Computed values

When GaFeNa$_2$F$_7$ in Imma is calculated with PBE+U, the volume is 13.4 Å³ per atom.

As measured, InN (rock-salt, Fm-3m) has a bulk modulus of 163 GPa (high-pressure phase, zero-pressure value, energy-dispersive XRD). When rock-salt indium(III) nitride in Fm$\bar{3}$m (in the unit cell of ScN) is calculated with GGA-PBEsol, the bulk modulus is 305 GPa.

We ran HSE06@PBE on InYSr$_2$Se$_5$ in Cmc2$_1$ (in the unit cell of Ba$_2$YInSe$_5$) and found that its calculated smallest direct gap is 2.035 eV.

We ran GGA-PBE on HfGeO$_4$ (hafnium germanate) in Pmmn and found that its mean electron mass is 0.36 electron masses.